Q: What does r2SCAN+rVV10 give for orthorhombic ZnTe in #63 (remark: metallic, and in good metals electrons carry most of the heat)?
A: The K/μ is 1.77, the longitudinal sound velocity is 3.21 km/s, the v_t is 1.82 km/s, the v_m is 2.03 km/s, the θ_D is 208 K and the κ_L,min is 0.45 W/(m K).
Experiment gives ZnTe (F-43m) a longitudinal speed of sound of 3.8 km/s (298 K). Experiment gives ZnTe (cubic, F-43m) a Debye temperature of 225 K (single crystal).

Q: What does r²SCAN give for tetragonal Pt2ThSi2 in #129 (remark: metallic, and in good metals electrons carry most of the heat)?
A: The K/μ is 2.50, the longitudinal sound velocity is 4.70 km/s, the v_t is 2.40 km/s, the v_m is 2.69 km/s, the θ_D is 306 K and the κ_L,min is 0.77 W/(m K).